Computed values

[PBEsol] LuSc2In2N5 [Imm2, #44] (remark: doubtful): ⟨ε_∞⟩ = 9.530, mean κ_lat (T = 300 K) = 9.120 W m⁻¹ K⁻¹, mean κ_lat of the monoisotopic crystal at T = 300 K = 9.124 W m⁻¹ K⁻¹, orientationally averaged refractive index in the long-wavelength limit = 3.087
[r2SCAN] half-Heusler HfRhBi, on the lattice of HfRhSb (remark: doubtful): ⟨ε_∞⟩ = 16.70, orientationally averaged refractive index in the long-wavelength limit = 4.086